Computed values

At the HSE06 level, N_O-F complex near the a-Al2O3/a-InGaZnO4 interface (0.2 Å into the amorphous InGaZnO4 from interface 1) (remark: one site in one model; shallow levels aren't counted; includes a wider rearrangement of the stack; its depth differs with its charge) shows a q(EF = E_VBM), a-InGaZnO4 of 6 e and a thermodynamically stable charge state for EF at the a-InGaZnO4 CBM of -2 e.

At the TASK level, Al_Ga-F complex near the a-HfO2/a-InGaZnO4 interface (1.0 Å into the amorphous InGaZnO4 from interface 1) (remark: one site in one model; shallow levels aren't counted; the passivant doesn't stay bonded at the defect; includes a wider rearrangement of the stack) shows a q(EF = E_VBM), a-InGaZnO4 of 1 e and a thermodynamically stable charge state for EF at the a-InGaZnO4 CBM of -1 e.

At the HSE06 level, V_O + 2 N (replacing 2 O beside the vacancy) near the a-InGaZnO4/a-SiO2 interface (model no. 2) (6.6 Å into the amorphous InGaZnO4 from interface 1) (remark: one site in one model; shallow levels aren't counted; involves a charge at which two N have bonded as N2 or its anion; the defect moves or rebonds away from this site; includes a wider rearrangement of the stack) shows a q(EF = E_VBM), a-InGaZnO4 of 6 e.